harmonic transition-state theory on r2SCAN+rVV10//rev-vdW-DF2 run on step SiH4* → SiH3* + H* on hfac-precovered Ir(211) (1.6 hfac/nm²), 1.82 nm² cell, hfac: hexafluoroacetylacetonate (remark: the same calculation in rev-vdW-DF2 missed its lab check on clean surfaces' barriers; it may split as it lands; the saddle is mainly another motion than the bond's breaking; may be too fast, as any rise to the separated fragments isn't counted; a reactant or product has no intact minimum) finished: base-10 logarithm of the forward reaction rate constant in s⁻¹ at 200 °C = 10.4, base-10 logarithm of the forward reaction rate constant in s⁻¹ at 300 °C = 10.5, base-10 logarithm of the forward reaction rate constant in s⁻¹ at 400 °C = 10.6
harmonic transition-state theory on RPBE//rev-vdW-DF2 run on reaction Co(tmeda)Cl2* + Si* → Co(tmeda)Cl* + SiCl* on Co/Si-terminated CoSi2(110), tmeda: tetramethylethylenediamine finished: log10(kf/s⁻¹) at 200 °C, per site at unit coverages = 9.6, log10(kf/s⁻¹) at 300 °C, per site at unit coverages = 10.2, log10(kf/s⁻¹) at 400 °C, per site at unit coverages = 10.6, log10 of the reverse rate coefficient in s⁻¹ per surface site at 300 °C, for unit coverages of the reacting species = -2.7
harmonic transition-state theory on rev-vdW-DF2 run on reaction Ti(N(CH3)2)2Cl2* → Ti(CH3NCH2)(N(CH3)2)Cl2* + H* on Al-terminated γ-TiAl(110) precovered with 3.7 CH3CH(CH2)CH3 per nm², 1.37 nm² cell (remark: this method missed its lab check on clean surfaces' barriers; the surface itself rearranges; the barrier may be too high, as the path starts above the reactants' lowest state; the layer rearranges into a higher form than its reference, and a lower one may exist; may include a further rebuilding of the surface; may be too fast, as any rise to the separated fragments isn't counted) finished: base-10 logarithm of the forward reaction rate constant in s⁻¹ at 200 °C = -8.3, base-10 logarithm of the forward reaction rate constant in s⁻¹ at 300 °C = -4.7, base-10 logarithm of the forward reaction rate constant in s⁻¹ at 400 °C = -2.2
harmonic transition-state theory on rev-vdW-DF2 run on the reaction Rh(acac)(cod)* → Rh(cod)* + acac* on Rh(211) precovered with 4.5 Si per nm², 1.78 nm² cell, acac: acetylacetonate, cod: 1,5-cyclooctadiene (remark: this method missed its lab check on clean surfaces' barriers; only an estimate, as no saddle converged; may be too fast, as any rise to the separated fragments isn't counted) finished: base-10 logarithm of the forward reaction rate constant in s⁻¹ at 200 °C = 9.6, base-10 logarithm of the forward reaction rate constant in s⁻¹ at 300 °C = 10.1, base-10 logarithm of the forward reaction rate constant in s⁻¹ at 400 °C = 10.5, log10 of the reaction probability per incident gas molecule at 300 °C = 0.0
harmonic transition-state theory on RPBE//rev-vdW-DF2 run on the reaction Ru(acac)2* → Ru(acac)* + acac* on Al/Ru-terminated RuAl(110), acac: acetylacetonate (remark: a much lower path may exist; DFT didn't follow the whole path) finished: base-10 logarithm of the forward reaction rate constant in s⁻¹ at 200 °C = -3.7, base-10 logarithm of the forward reaction rate constant in s⁻¹ at 300 °C = -0.7, base-10 logarithm of the forward reaction rate constant in s⁻¹ at 400 °C = 1.4, log10 of the reverse rate coefficient in s⁻¹ per surface site at 300 °C, for unit coverages of the reacting species = -3.7
harmonic transition-state theory on optB88-vdW//rev-vdW-DF2 run on reaction AlH(Me-amd)* → Al(Me-amd)* + H* on Al-terminated Ni2Al3(10-11), Me-amd: N,N'-dimethylacetamidinate (remark: the same calculation in rev-vdW-DF2 missed its lab check on barriers) finished: base-10 logarithm of the forward reaction rate constant in s⁻¹ at 200 °C = 1.7, base-10 logarithm of the forward reaction rate constant in s⁻¹ at 300 °C = 3.7, base-10 logarithm of the forward reaction rate constant in s⁻¹ at 400 °C = 5.1, log10 of the reverse rate coefficient in s⁻¹ per surface site at 300 °C, for unit coverages of the reacting species = 5.3
harmonic transition-state theory on optB88-vdW//rev-vdW-DF2 run on the reaction Pt(C2H5)F5* → PtF5* + C2H5* on Pt(111) (remark: the same calculation in rev-vdW-DF2 missed its lab check on barriers; only an estimate, as no saddle converged) finished: base-10 logarithm of the forward reaction rate constant in s⁻¹ at 200 °C = -6.6, base-10 logarithm of the forward reaction rate constant in s⁻¹ at 300 °C = -3.3, base-10 logarithm of the forward reaction rate constant in s⁻¹ at 400 °C = -1.0, log10 of the reverse rate coefficient in s⁻¹ per surface site at 300 °C, for unit coverages of the reacting species = -2.1
harmonic transition-state theory on RPBE//rev-vdW-DF2 run on reaction TiCpCl3* → Ti(cyclo[CCHCHCHCH])Cl3* + H* on Si-terminated C54-TiSi2(111) precovered with 8.8 Si per nm², 1.36 nm² cell (remark: the barrier may be far too high, as the top wasn't joined to the reactant; no saddle, as the path falls straight to the products; may be too fast, as any rise to the separated fragments isn't counted; the reactant is unbound in this method, so this means little) finished: base-10 logarithm of the forward reaction rate constant in s⁻¹ at 200 °C = -1.2, base-10 logarithm of the forward reaction rate constant in s⁻¹ at 300 °C = 1.1, base-10 logarithm of the forward reaction rate constant in s⁻¹ at 400 °C = 2.8
harmonic transition-state theory on RPBE//rev-vdW-DF2 run on MoBr3* → MoBr2* + Br* on the Si-terminated (10-11) surface of hexagonal MoSi2 (remark: the surface itself rearranges) finished: base-10 logarithm of the forward reaction rate constant in s⁻¹ at 200 °C = 10.0, base-10 logarithm of the forward reaction rate constant in s⁻¹ at 300 °C = 10.5, base-10 logarithm of the forward reaction rate constant in s⁻¹ at 400 °C = 10.8, log10 of the reverse rate coefficient in s⁻¹ per surface site at 300 °C, for unit coverages of the reacting species = 5.4
harmonic transition-state theory on RPBE//rev-vdW-DF2 run on O2* → 2 O* over dmpd-covered Ru(10-15) at a dmpd density of 1.2 nm⁻², 1.69 nm² cell, dmpd: 2,4-dimethylpentadienyl (remark: an adsorbed state may be short-lived; it may split as it lands) finished: base-10 logarithm of the forward reaction rate constant in s⁻¹ at 200 °C = 12.9, base-10 logarithm of the forward reaction rate constant in s⁻¹ at 300 °C = 12.9, base-10 logarithm of the forward reaction rate constant in s⁻¹ at 400 °C = 13.0
harmonic transition-state theory on r2SCAN+rVV10//rev-vdW-DF2 run on reaction AlH3(N(CH3)3)* → AlH2(N(CH3)3)* + H* on Al/Cu-terminated θ-CuAl2(101) (remark: the same calculation in rev-vdW-DF2 missed its lab check on barriers; a bond is so stretched that an adsorbate may be little more than its pieces; the path may not begin at the reactant's pose; it probably has a faster way to split) finished: base-10 logarithm of the forward reaction rate constant in s⁻¹ at 200 °C = 11.8, base-10 logarithm of the forward reaction rate constant in s⁻¹ at 300 °C = 12.0, base-10 logarithm of the forward reaction rate constant in s⁻¹ at 400 °C = 12.1
harmonic transition-state theory on rev-vdW-DF2 run on Langmuir–Hinshelwood step Co(tmeda)Cl2* + Al* → Co(tmeda)Cl* + AlCl* on Co(0001), tmeda: tetramethylethylenediamine (remark: this method missed its lab check on barriers; a bond is so stretched that an adsorbate may be little more than its pieces; only an estimate, as no saddle converged) finished: log10(kf/s⁻¹) at 200 °C, per site at unit coverages = 12.8, log10(kf/s⁻¹) at 300 °C, per site at unit coverages = 12.9, log10(kf/s⁻¹) at 400 °C, per site at unit coverages = 12.9